| crystal | symmetry | system | theory | remark | result |
|---|---|---|---|---|---|
| Co2Ta9S6 | #189 | Ga in dilute solid solution | DFT-r2SCAN | it replaces Co; with a chemical potential of -0.43 eV for the replaced atom | solution energy referenced to the solute's elemental chemical potential -0.31 eV |
| SrRh2Ge2 | #139 | Ba in dilute solid solution | DFT-r2SCAN | it replaces Sr; with a chemical potential of -2.02 eV for the replaced atom | solution energy referenced to the solute's elemental chemical potential -1.64 eV |
| Cr3Si-type triniobium aluminide | - | Co in dilute solid solution | DFT-r2SCAN | it replaces Al; with a chemical potential of -1.05 eV for the replaced atom | solution energy referenced to the solute's elemental chemical potential -0.32 eV |
| α-molybdenum disilicide | - | Nb in dilute solid solution | DFT-r2SCAN | it replaces Mo; with a chemical potential of -1.41 eV for the replaced atom | solution energy referenced to the solute's elemental chemical potential -1.19 eV |
| 1T-VSe2 | P-3m1 | dilute Pd solute | r2SCAN+rVV10 | it replaces V; with a chemical potential of -2.55 eV for the replaced atom | solution energy referenced to the solute's elemental chemical potential -0.72 eV |
| Cu3SbSe4 | I-42m | dilute C solute on Se's site | DFT-r2SCAN | with a chemical potential of -0.34 eV for the replaced atom | solution energy referenced to the solute's elemental chemical potential 3.23 eV |
| V3Se4 | #12 | Si in dilute solid solution | DFT-r2SCAN | it replaces V; with a chemical potential of -1.92 eV for the replaced atom | solution energy referenced to the solute's elemental chemical potential 0.30 eV |
| VNiP | #62 | Sc in dilute solid solution | DFT-r2SCAN | it replaces V; with a chemical potential of -1.41 eV for the replaced atom | solution energy referenced to the solute's elemental chemical potential -2.30 eV |
| ordered TiGe1.5Si0.5 | #51 | Pd in dilute solid solution | DFT-r2SCAN | it replaces Si; with a chemical potential of -0.27 eV for the replaced atom | solution energy referenced to the solute's elemental chemical potential -1.06 eV |
| Sc2RuAl3 | #194 | Si in dilute solid solution | DFT-r2SCAN | it replaces Al; with a chemical potential of -0.85 eV for the replaced atom | solution energy referenced to the solute's elemental chemical potential -1.21 eV |
| bcc tungsten | - | Si in dilute solid solution | DFT-r2SCAN | it replaces W | solution energy referenced to the solute's elemental chemical potential 0.47 eV; solution energy at the solubility limit 0.95 eV; volume difference relative to the pure host -3.4 Å³ per solute atom; strongest solute–vacancy binding energy among neighboring sites 0.37 eV |
| MnGa4 | #229 | Pt in dilute solid solution | DFT-r2SCAN | it replaces Ga; with a chemical potential of -0.08 eV for the replaced atom | solution energy referenced to the solute's elemental chemical potential -0.39 eV |